InCo2NaS4 (P-3m1) / r2SCAN / maximum atomic magnetic moment μ$_{max}$ 2.28 μB / saturation magnetization 0.00 T / energy advantage of parallel spin alignment over the best alternative arrangement -114 meV per magnetic atom